Calculations on diffusion of interstitial Ag in monoclinic HfO2 (path: the lowest for long-range travel, charge +1) with r²SCAN (remark: a rival form or path lies close; not checked against measurements) yield a migration volume (positive if pressure raises the barrier) of 6.1 Å³, a slope of the migration barrier with tensile biaxial strain in the (001) plane of -124 meV/% and a slope of the migration barrier with tensile strain under uniaxial stress along [100] of -36 meV/%.

With r²SCAN, we obtain for F migration by the vacancy mechanism in α-Al2O3 (R-3c) (path: the lowest for long-range travel, on O's site, paired with a vacancy of O, charge +1) (remark: a rival form or path lies close; a doubtful electronic state; not checked against measurements) a migration volume (positive if pressure raises the barrier) of 2.9 Å³, a slope of the migration barrier with tensile biaxial strain in the (001) plane of -174 meV/%, a slope of the migration barrier with tensile strain under uniaxial stress along [100] (minimum over orientations) of -76 meV/% and a slope of the migration barrier with tensile strain under uniaxial stress along [100] (maximum over orientations) of -33 meV/%.